amorphous indium-gallium oxide (1:5 In:Ga), In atom (neighbours O at 2.06, 2.10, 2.18, 2.20, 2.28 and 2.41 Å; nearest metal Ga at 2.96 Å; 4.02 Å from the defect) at an O vacancy (charge +1; the missing O was bonded to 3 Ga; nearest metals Ga at 1.7 Å, Ga at 1.9 Å, Ga at 2.2 Å, Ga at 3.4 Å and Ga at 3.5 Å) by HSE06 on r²SCAN geometries (remark: not checked against measurements; a learned potential made the glass; this method's Ga and In couplings were 30 to 70% too small in two measured radicals; the isotropic part lacks core polarization; this form is never the stable one in HSE06) -> ¹¹⁵In isotropic hyperfine coupling constant 65.0 MHz, weakest principal hyperfine coupling to the indium-115 nucleus 62.1 MHz, second-strongest principal hyperfine coupling to the indium-115 nucleus 62.2 MHz, strongest principal hyperfine coupling to the indium-115 nucleus 70.6 MHz
amorphous InGaZnO4, In atom (neighbours O at 2.03, 2.10, 2.12, 2.17 and 2.24 Å; nearest metal Ga at 2.96 Å; 4.79 Å from the defect) at an O vacancy (charge +1; the missing O was bonded to 1 In, 1 Ga and 2 Zn; nearest metals Ga at 1.8 Å, Zn at 2.1 Å, Zn at 2.1 Å, In at 2.7 Å and In at 3.2 Å) by HSE06 on r²SCAN geometries (remark: not checked against measurements; a learned potential made the glass; this method's Ga and In couplings were 30 to 70% too small in two measured radicals; the isotropic part lacks core polarization; this form is never the stable one in HSE06) -> ¹¹⁵In isotropic hyperfine coupling constant 48.2 MHz, weakest principal hyperfine coupling to the indium-115 nucleus 46.6 MHz, second-strongest principal hyperfine coupling to the indium-115 nucleus 46.7 MHz, strongest principal hyperfine coupling to the indium-115 nucleus 51.3 MHz
amorphous In-Ga oxide (In:Ga = 2:1), In atom (neighbours O at 2.09, 2.10, 2.11, 2.17 and 2.21 Å; nearest metal Ga at 3.07 Å; 2.34 Å from the defect) at an O vacancy (charge +1; the missing O was bonded to 4 In; nearest metals In at 1.9 Å, In at 2.1 Å, In at 2.3 Å, In at 2.5 Å and Ga at 3.4 Å) by HSE06 on r²SCAN geometries (remark: not checked against measurements; a learned potential made the glass; it may ionize in a larger cell; this method's Ga and In couplings were 30 to 70% too small in two measured radicals; the isotropic part lacks core polarization; this form is never the stable one in HSE06) -> ¹¹⁵In isotropic hyperfine coupling constant 319 MHz, weakest principal hyperfine coupling to the indium-115 nucleus 307 MHz, second-strongest principal hyperfine coupling to the indium-115 nucleus 309 MHz, strongest principal hyperfine coupling to the indium-115 nucleus 340 MHz
amorphous indium-zinc oxide (1:3 In:Zn), In atom (neighbours O at 2.12, 2.16, 2.21 and 2.24 Å; nearest metal Zn at 3.02 Å; 1.76 Å from the defect) with the most spin in its sphere at an O vacancy (charge +1; the missing O was bonded to 2 In and 2 Zn; nearest metals In at 1.8 Å, Zn at 2.3 Å, In at 2.6 Å, Zn at 3.2 Å and Zn at 3.3 Å) by HSE06 on r²SCAN geometries (remark: not checked against measurements; a learned potential made the glass; it may ionize in a larger cell; this method's Ga and In couplings were 30 to 70% too small in two measured radicals; the isotropic part lacks core polarization; this form is never the stable one in HSE06) -> ¹¹⁵In isotropic hyperfine coupling constant 4388 MHz, weakest principal hyperfine coupling to the indium-115 nucleus 4295 MHz, second-strongest principal hyperfine coupling to the indium-115 nucleus 4300 MHz, strongest principal hyperfine coupling to the indium-115 nucleus 4569 MHz
amorphous indium gallium zinc oxide with an atomic ratio of In:Ga:Zn = 2:1:2, In atom (neighbours O at 2.09, 2.12, 2.20, 2.21 and 2.25 Å; nearest metal In at 3.09 Å; 2.49 Å from the defect) at an O vacancy holding two H (charge +1; as two H on metals; the missing O was bonded to 3 In and 1 Zn; nearest metals In at 2.0 Å, Zn at 2.1 Å, In at 2.3 Å, In at 2.5 Å and Zn at 3.6 Å) by LAK on r²SCAN geometries (remark: a learned potential made the glass; the structure isn't a minimum in HSE06; the isotropic part lacks core polarization; this form is never the stable one in HSE06) -> ¹¹⁵In isotropic hyperfine coupling constant -55.1 MHz, weakest principal hyperfine coupling to the indium-115 nucleus -50.0 MHz, second-strongest principal hyperfine coupling to the indium-115 nucleus -56.5 MHz, strongest principal hyperfine coupling to the indium-115 nucleus -58.7 MHz
amorphous indium-zinc oxide (1:1 In:Zn), In atom (neighbours O at 2.04, 2.16, 2.31 and 2.41 Å; nearest metal Zn at 3.22 Å; 1.83 Å from the defect) with the most spin in its sphere at an O vacancy (charge +1; the missing O was bonded to 1 In and 3 Zn; nearest metals In at 1.8 Å, Zn at 1.9 Å, Zn at 2.2 Å, Zn at 2.6 Å and Zn at 3.3 Å) by r²SCAN (remark: not checked against measurements; a learned potential made the glass; it may ionize in a larger cell; this method's Ga and In couplings were 30 to 70% too small in two measured radicals; the isotropic part lacks core polarization; this form is never the stable one in HSE06) -> ¹¹⁵In isotropic hyperfine coupling constant 3548 MHz, weakest principal hyperfine coupling to the indium-115 nucleus 3474 MHz, second-strongest principal hyperfine coupling to the indium-115 nucleus 3479 MHz, strongest principal hyperfine coupling to the indium-115 nucleus 3691 MHz
amorphous In-Zn oxide (In:Zn = 5:1), In atom (neighbours O at 2.03, 2.11, 2.13 and 2.18 Å; nearest metal In at 3.23 Å; 2.34 Å from the defect) at an O vacancy (charge +1; the missing O was bonded to 3 In; nearest metals In at 2.0 Å, In at 2.0 Å, In at 2.3 Å, Zn at 3.4 Å and Zn at 3.5 Å) by r²SCAN (remark: not checked against measurements; a learned potential made the glass; it may ionize in a larger cell; this method's Ga and In couplings were 30 to 70% too small in two measured radicals; the isotropic part lacks core polarization; this form is never the stable one in HSE06) -> ¹¹⁵In isotropic hyperfine coupling constant 425 MHz, weakest principal hyperfine coupling to the indium-115 nucleus 416 MHz, second-strongest principal hyperfine coupling to the indium-115 nucleus 418 MHz, strongest principal hyperfine coupling to the indium-115 nucleus 441 MHz
amorphous indium gallium zinc oxide with an atomic ratio of In:Ga:Zn = 3:1:2, In atom (neighbours O at 2.05, 2.08, 2.20 and 2.29 Å; nearest metal In at 3.23 Å; 1.92 Å from the defect) with the most spin in its sphere at an O vacancy (charge +1; the missing O was bonded to 2 In and 1 Ga; nearest metals In at 1.9 Å, In at 2.1 Å, Ga at 2.3 Å, In at 3.3 Å and In at 3.7 Å) by HSE06 on r²SCAN geometries (remark: not checked against measurements; a learned potential made the glass; it may ionize in a larger cell; this method's Ga and In couplings were 30 to 70% too small in two measured radicals; the isotropic part lacks core polarization; this form is never the stable one in HSE06) -> ¹¹⁵In isotropic hyperfine coupling constant 1761 MHz, weakest principal hyperfine coupling to the indium-115 nucleus 1692 MHz, second-strongest principal hyperfine coupling to the indium-115 nucleus 1695 MHz, strongest principal hyperfine coupling to the indium-115 nucleus 1898 MHz
amorphous indium-zinc oxide (1:2 In:Zn), In atom (neighbours O at 2.05, 2.12, 2.14, 2.27 and 2.49 Å; nearest metal In at 3.16 Å; 4.11 Å from the defect) at interstitial H (charge 0; as H on metal; nearest metals Zn at 1.7 Å, Zn at 1.8 Å, In at 2.3 Å, In at 2.7 Å and Zn at 3.5 Å) by HSE06 on r²SCAN geometries (remark: a learned potential made the glass; this method's Ga and In couplings were 30 to 70% too small in two measured radicals; the isotropic part lacks core polarization; this form is never the stable one in HSE06) -> ¹¹⁵In isotropic hyperfine coupling constant 29.8 MHz, weakest principal hyperfine coupling to the indium-115 nucleus 27.4 MHz, second-strongest principal hyperfine coupling to the indium-115 nucleus 27.6 MHz, strongest principal hyperfine coupling to the indium-115 nucleus 34.3 MHz
amorphous In-Ga-Zn oxide (In:Ga:Zn = 3:1:1), In atom (neighbours O at 2.12, 2.13, 2.19, 2.22 and 2.26 Å; nearest metal Ga at 2.98 Å; 2.14 Å from the defect) at an O vacancy (charge +1; the missing O was bonded to 3 In; nearest metals In at 2.1 Å, In at 2.1 Å, In at 2.1 Å, Ga at 3.5 Å and In at 3.8 Å) by r²SCAN (remark: not checked against measurements; a learned potential made the glass; this method's Ga and In couplings were 30 to 70% too small in two measured radicals; the isotropic part lacks core polarization; this form is never the stable one in HSE06) -> ¹¹⁵In isotropic hyperfine coupling constant 744 MHz, weakest principal hyperfine coupling to the indium-115 nucleus 714 MHz, second-strongest principal hyperfine coupling to the indium-115 nucleus 717 MHz, strongest principal hyperfine coupling to the indium-115 nucleus 802 MHz
amorphous indium gallium zinc oxide with an atomic ratio of In:Ga:Zn = 1:1:2, In atom (neighbours O at 2.10, 2.13, 2.15, 2.21 and 2.38 Å; nearest metal Zn at 3.00 Å; 2.2 Å from the defect) at an O vacancy (charge +1; the missing O was bonded to 1 In and 2 Zn; nearest metals Zn at 1.7 Å, Zn at 2.2 Å, In at 2.2 Å, Zn at 2.8 Å and In at 3.2 Å) by r²SCAN (remark: not checked against measurements; a learned potential made the glass; it may ionize in a larger cell; this method's Ga and In couplings were 30 to 70% too small in two measured radicals; the isotropic part lacks core polarization; this form is never the stable one in HSE06) -> ¹¹⁵In isotropic hyperfine coupling constant 701 MHz, weakest principal hyperfine coupling to the indium-115 nucleus 680 MHz, second-strongest principal hyperfine coupling to the indium-115 nucleus 681 MHz, strongest principal hyperfine coupling to the indium-115 nucleus 741 MHz
amorphous indium gallium zinc oxide with an atomic ratio of In:Ga:Zn = 2:3:1, In atom (neighbours O at 2.11, 2.11, 2.14, 2.17 and 2.19 Å; nearest metal Zn at 2.88 Å; 4.65 Å from the defect) at an O vacancy (charge +1; the missing O was bonded to 2 In and 1 Ga; nearest metals In at 2.3 Å, In at 2.4 Å, Ga at 2.9 Å, In at 3.0 Å and Zn at 3.4 Å) by LAK on r²SCAN geometries (remark: not checked against measurements; a learned potential made the glass; it may ionize in a larger cell; the isotropic part lacks core polarization; this form is never the stable one in HSE06) -> ¹¹⁵In isotropic hyperfine coupling constant 209 MHz, weakest principal hyperfine coupling to the indium-115 nucleus 208 MHz, second-strongest principal hyperfine coupling to the indium-115 nucleus 209 MHz, strongest principal hyperfine coupling to the indium-115 nucleus 210 MHz
amorphous indium gallium zinc oxide with an atomic ratio of In:Ga:Zn = 5:1:6, In atom (neighbours O at 2.00, 2.06, 2.09 and 2.13 Å; nearest metal Zn at 3.06 Å; 2.46 Å from the defect) at an O vacancy (charge +1; the missing O was bonded to 3 In and 1 Zn; nearest metals Zn at 1.8 Å, In at 2.3 Å, In at 2.5 Å, In at 2.8 Å and In at 2.9 Å) by HSE06 on r²SCAN geometries (remark: not checked against measurements; a learned potential made the glass; it may ionize in a larger cell; this method's Ga and In couplings were 30 to 70% too small in two measured radicals; the isotropic part lacks core polarization; this form is never the stable one in HSE06) -> ¹¹⁵In isotropic hyperfine coupling constant 110 MHz, weakest principal hyperfine coupling to the indium-115 nucleus 103 MHz, second-strongest principal hyperfine coupling to the indium-115 nucleus 104 MHz, strongest principal hyperfine coupling to the indium-115 nucleus 122 MHz
amorphous In-Ga-Zn oxide (In:Ga:Zn = 3:2:1), In atom (neighbours O at 2.08, 2.09, 2.12, 2.16 and 2.17 Å; nearest metal In at 3.28 Å; 4.8 Å from the defect) at an O vacancy (charge +1; the missing O was bonded to 3 In; nearest metals In at 2.1 Å, In at 2.4 Å, In at 3.2 Å, In at 3.3 Å and Ga at 3.5 Å) by LAK on r²SCAN geometries (remark: not checked against measurements; a learned potential made the glass; it may ionize in a larger cell; the isotropic part lacks core polarization; this form is never the stable one in HSE06) -> ¹¹⁵In isotropic hyperfine coupling constant 245 MHz, weakest principal hyperfine coupling to the indium-115 nucleus 242 MHz, second-strongest principal hyperfine coupling to the indium-115 nucleus 243 MHz, strongest principal hyperfine coupling to the indium-115 nucleus 252 MHz
amorphous In-Ga-Zn oxide (In:Ga:Zn = 1:1:4), In atom (neighbours O at 2.08, 2.13, 2.15, 2.17 and 2.32 Å; nearest metal Ga at 3.02 Å; 3.09 Å from the defect) at an O vacancy (charge +1; the missing O was bonded to 2 In and 2 Zn; nearest metals In at 1.7 Å, Zn at 2.0 Å, Zn at 2.3 Å, Ga at 3.0 Å and In at 3.1 Å) by r²SCAN (remark: not checked against measurements; a learned potential made the glass; this method's Ga and In couplings were 30 to 70% too small in two measured radicals; the isotropic part lacks core polarization; this form is never the stable one in HSE06) -> ¹¹⁵In isotropic hyperfine coupling constant 53.0 MHz, weakest principal hyperfine coupling to the indium-115 nucleus 52.1 MHz, second-strongest principal hyperfine coupling to the indium-115 nucleus 53.5 MHz, strongest principal hyperfine coupling to the indium-115 nucleus 53.5 MHz
amorphous indium gallium zinc oxide with an atomic ratio of In:Ga:Zn = 4:2:3, In atom (neighbours O at 2.14, 2.15, 2.18 and 2.21 Å; nearest metal In at 3.09 Å; 1.96 Å from the defect) with the most spin in its sphere at an O vacancy (charge +1; the missing O was bonded to 2 In and 1 Zn; nearest metals In at 2.0 Å, Zn at 2.1 Å, In at 2.2 Å, Ga at 3.5 Å and In at 3.5 Å) by r²SCAN (remark: not checked against measurements; a learned potential made the glass; it may ionize in a larger cell; this method's Ga and In couplings were 30 to 70% too small in two measured radicals; the isotropic part lacks core polarization; this form is never the stable one in HSE06) -> ¹¹⁵In isotropic hyperfine coupling constant 3223 MHz, weakest principal hyperfine coupling to the indium-115 nucleus 3170 MHz, second-strongest principal hyperfine coupling to the indium-115 nucleus 3174 MHz, strongest principal hyperfine coupling to the indium-115 nucleus 3325 MHz